r²SCAN+rVV10 predicts that planar-constrained hexagonal h-AlN with 8.33% of the cations replaced by B (clamped to the wurtzite phase's (0001) plane at +1% biaxial strain, one quasi-random Al44B4N48 cell) has a mean Bader net atomic charge on aluminum of 2.52 e, a mean Bader net atomic charge on boron of 2.30 e and a mean Bader net atomic charge on nitrogen of -2.50 e.

r²SCAN+rVV10 predicts that wurtzite-type AlN with gadolinium substituted on 8.33% of the cation sites (stress-free, one quasi-random Al44Gd4N48 cell) has a mean Bader net atomic charge on aluminum of 2.49 e, a mean Bader net atomic charge on gadolinium of 1.87 e and a mean Bader net atomic charge on nitrogen of -2.44 e.

r²SCAN+rVV10 gives rock salt Al0.67Sc0.33N with Ge on 6.25% of the cation sites and compensating vacancies on 2.08% of the cation sites (stress-free, one quasi-random Al28Sc16Ge3N48 cell) a mean Bader net atomic charge on aluminum of 2.52 e, a mean Bader net atomic charge on scandium of 1.90 e, a mean Bader net atomic charge on germanium of 2.08 e and a mean Bader net atomic charge on nitrogen of -2.23 e.

r²SCAN+rVV10 gives the polar Pca2₁ phase of ZrO2 with 6.25 cat.% Al and compensating vacancies on 1.56% of O sites (clamped to the polar phase's (001) plane at 0% biaxial strain, in its own lowest orientation, one quasi-random Zr30Al2O63 cell) a mean Bader net atomic charge on aluminum of 2.59 e, a mean Bader net atomic charge on zirconium of 2.69 e and a mean Bader net atomic charge on oxygen of -1.36 e.

r²SCAN+rVV10 gives w-AlN:La with La at 25% of cation sites, located in every other (0001) cation plane (stress-free, Al36La12N48 cell) a mean Bader net atomic charge on aluminum of 2.47 e, a mean Bader net atomic charge on lanthanum of 1.76 e and a mean Bader net atomic charge on nitrogen of -2.29 e.

r²SCAN+rVV10 predicts that AlN in the wurtzite structure with 4.17% C and 4.17% O anion substitution (stress-free, Al48C2N44O2 cell) has a mean Bader net atomic charge on aluminum of 2.50 e, a mean Bader net atomic charge on nitrogen of -2.50 e, a mean Bader net atomic charge on oxygen of -1.80 e and a mean Bader net atomic charge on carbon of -3.09 e.

r²SCAN+rVV10 predicts that halite-type Al0.67Sc0.33N with gadolinium replacing 2.08% of the host cations (stress-free, one quasi-random Al31Sc16GdN48 cell) has a mean Bader net atomic charge on aluminum of 2.52 e, a mean Bader net atomic charge on scandium of 1.89 e, a mean Bader net atomic charge on gadolinium of 1.85 e and a mean Bader net atomic charge on nitrogen of -2.30 e.

r²SCAN+rVV10 gives wurtzite-type AlN with scandium substituted on 25% of the cation sites ((0001) film at -1% biaxial strain, one quasi-random Al36Sc12N48 cell) a mean Bader net atomic charge on aluminum of 2.50 e, a mean Bader net atomic charge on scandium of 1.88 e and a mean Bader net atomic charge on nitrogen of -2.34 e.

r²SCAN+rVV10 predicts that tetragonal (P42/nmc) ZrO2 with Al on 6.25% of the cation sites and Ta on 6.25% of the cation sites (clamped to the polar phase's (001) plane at 0% biaxial strain, in its own lowest orientation, one quasi-random Zr28Al2Ta2O64 cell) (remark: the tetragonal cell is distorted, and is tetragonal only on average) has a mean Bader net atomic charge on aluminum of 2.59 e, a mean Bader net atomic charge on zirconium of 2.69 e, a mean Bader net atomic charge on tantalum of 3.04 e and a mean Bader net atomic charge on oxygen of -1.35 e.

r²SCAN+rVV10 predicts that ZrO2 in the tetragonal P42/nmc phase with 6.25% aluminum and 6.25% vanadium substitution on the cation sublattice (stress-free, one quasi-random Zr28Al2V2O64 cell) (remark: the tetragonal cell is distorted, and is tetragonal only on average) has a mean Bader net atomic charge on aluminum of 2.59 e, a mean Bader net atomic charge on zirconium of 2.69 e, a mean Bader net atomic charge on vanadium of 2.31 e and a mean Bader net atomic charge on oxygen of -1.33 e.

r²SCAN+rVV10 predicts that wurtzite AlN alloyed with Si at 2.08% of the metal sites and C at 2.08% of the non-metal sites (stress-free, one quasi-random Al47SiCN47 cell) has a mean Bader net atomic charge on aluminum of 2.50 e, a mean Bader net atomic charge on silicon of 3.08 e, a mean Bader net atomic charge on nitrogen of -2.50 e and a mean Bader net atomic charge on carbon of -3.05 e.

r²SCAN+rVV10 gives planar-constrained hexagonal h-AlN with 4.17% of the cations replaced by B (clamped to the wurtzite phase's (0001) plane at +2% biaxial strain, one quasi-random Al46B2N48 cell) a mean Bader net atomic charge on aluminum of 2.53 e, a mean Bader net atomic charge on boron of 2.29 e and a mean Bader net atomic charge on nitrogen of -2.52 e.

r²SCAN+rVV10 gives planar-constrained hexagonal h-AlN with 8.33% of the cations replaced by In (clamped to the wurtzite phase's (0001) plane at -1% biaxial strain, one quasi-random Al44In4N48 cell) a mean Bader net atomic charge on aluminum of 2.52 e, a mean Bader net atomic charge on indium of 1.64 e and a mean Bader net atomic charge on nitrogen of -2.45 e.

r²SCAN+rVV10 predicts that aluminum and yttrium co-doped monoclinic Hf0.5Zr0.5O2 (P21/c) on 6.25% and 6.25% of cation sites respectively, with 3.12% of O sites vacant for charge compensation (stress-free, one quasi-random Hf14Zr14Al2Y2O62 cell) has a mean Bader net atomic charge on aluminum of 2.59 e, a mean Bader net atomic charge on hafnium of 2.71 e, a mean Bader net atomic charge on zirconium of 2.67 e, a mean Bader net atomic charge on yttrium of 2.24 e and a mean Bader net atomic charge on oxygen of -1.37 e.

r²SCAN+rVV10 predicts that planar-constrained hexagonal h-Al0.67Sc0.33N with 8.33% of the cations replaced by B (clamped to the wurtzite phase's (0001) plane at +1% biaxial strain, one quasi-random Al28Sc16B4N48 cell) has a mean Bader net atomic charge on aluminum of 2.51 e, a mean Bader net atomic charge on scandium of 1.87 e, a mean Bader net atomic charge on boron of 2.25 e and a mean Bader net atomic charge on nitrogen of -2.27 e.

r²SCAN+rVV10 predicts that zinc blende AlN with Yb on 4.17% of the cation sites (stress-free, one quasi-random Al46Yb2N48 cell) has a mean Bader net atomic charge on aluminum of 2.49 e, a mean Bader net atomic charge on ytterbium of 1.89 e and a mean Bader net atomic charge on nitrogen of -2.46 e.